r²SCAN predicts that the P-4m2 phase of Si3Ge in which lead substitutes for 4.17% of the silicon atoms (1.5×10²¹ dopants per cm³) (ordered alloy, periodic array of neutral dopants, site beside 2 Si and 2 Ge, at the undoped r2SCAN lattice, a competing form, moved to the site beside 4 Si, site symmetry -42m) (remark: not checked against measurements) has an energy relative to the preferred form with site symmetry mm2 of 0.12 eV, a mean Pb nearest-neighbour bond length of 2.573 Å and a displacement of the Pb atom from its ideal lattice site of 0.00 Å.

PBEsol on HSE06 geometries predicts that the F-Nb pair (F_O–Nb_Zr) in monoclinic zirconium oxide in P21/c (charge +1, spin 1/2, on the O site with 3 Zr at a mean 2.09 Å, about C1 symmetry, nucleus: Nb with 6 O at 1.99 to 2.22 Å and 1 F at 2.23 Å, part of the defect and with the most spin) has a N↑ − N↓ in the atom's Voronoi cell of 0.701 electrons.

r²SCAN predicts that an O atom (bonded to 1 In, 1 Ga and 2 Zn; 3.87 Å from the defect) at interstitial H (charge +1; as a hydroxyl; nearest metals Zn at 2.5 Å, Ga at 2.5 Å, Zn at 2.5 Å, In at 2.7 Å and In at 2.7 Å) in amorphous In-Ga-Zn oxide (In:Ga:Zn = 2:1:2) (remark: not checked against measurements; a learned potential made the glass; includes a lasting rearrangement of the glass; without the cell's charged background, about 0.2 eV higher per unit of positive charge; with the core hole its sign may differ) has an initial-state O 1s core-level binding energy shift relative to the O average in the defect-free film of 0.31 eV and an O 1s binding energy shift without final-state effects, relative to the same atom in the absence of the defect of -0.18 eV.

HSE06 on r2SCAN geometries gives a Zn atom (bonded to 4 O; to 3 O without the defect; 2.46 Å from the defect) at interstitial H (charge -1; as a hydroxyl; nearest metals Zn at 2.3 Å, Zn at 2.4 Å, Zn at 2.5 Å, In at 2.9 Å and Zn at 2.9 Å) in a-In–Ga–Zn–O with cation ratio In:Ga:Zn = 5:1:6 (remark: such values missed their lab check; a learned potential made the glass; it may ionize in a larger cell; metals trap two of the electrons, and in HSE06 such forms are almost never as stable as charge +1; includes a lasting rearrangement of the glass) a ⁶⁷Zn quadrupolar coupling constant C_Q of 33.0 MHz.

GGA-PBEsol gives the band of the symmetric Zn-O stretch of OH bonded to two Zn (one mode per cell) at the reacting site after the step O-H* + O-AlCl2* → (O)2AlCl* + HCl (earlier: AlCl3 monomer binds at O-H and loses Cl as HCl) on amorphous InGaZnO4 with a surface OH density of 6.9 nm⁻² (1.2 nm² cell) (remark: not checked against measurements; one small patch, and a learned potential made the glass; other bonds also changed, which the equation doesn't show; the product may have lower forms; less sure, as it couples to atoms that were held) a per-cell infrared absorption intensity for light polarized normal to the surface of 0.4 km/mol.

optB86b-vdW on r2SCAN geometries gives vacancy-mediated Co diffusion in moly disilicide (MoSi2) in I4/mmm (on Mo's site, paired with a vacancy of Mo, rich limits set by the pure elements or spontaneous vacancies, ignoring other compounds) (remark: the same calculation in r2SCAN missed its lab check; may not be converged with the cell's size; an upper bound; a lower path may be missing; diffusion in real samples may be far faster) an Ea for diffusion, equilibrium cv, Mo-rich of 9.20 eV and an Ea for diffusion, equilibrium cv, Si-rich of 7.83 eV.

PBEsol + non-self-consistent spin-orbit coupling on rescaled r2SCAN geometries predicts that a freestanding 0.43 nm thick membrane with (100) surface orientation, made of ditungsten nitride (W2N) in I41/amd (2 atomic layers, 300 K, current along [010]) (remark: not checked against measurements) has a width-normalised ballistic conductance for a chemical potential shift of -0.2 eV of 4.83 G₀/nm, a width-normalised ballistic conductance for a chemical potential shift of -0.1 eV of 4.50 G₀/nm, a width-normalised ballistic conductance for a chemical potential shift of +0.1 eV of 4.93 G₀/nm and a width-normalised ballistic conductance for a chemical potential shift of +0.2 eV of 4.18 G₀/nm.

HSE06 on r2SCAN geometries predicts that a Zn atom (bonded to 4 O; to 5 O without the defect; 2.44 Å from the defect) at an O vacancy holding two H (charge +2; as one H on metal and a hydroxyl; the missing O was bonded to 2 In and 2 Zn; nearest metals In at 2.1 Å, Zn at 2.1 Å, Zn at 2.4 Å, In at 2.8 Å and Zn at 3.0 Å) in non-crystalline In-Zn oxide of metal composition In:Zn = 1:2 (remark: such values missed their lab check; a learned potential made the glass) has a ⁶⁷Zn quadrupolar coupling constant C_Q of 32.5 MHz.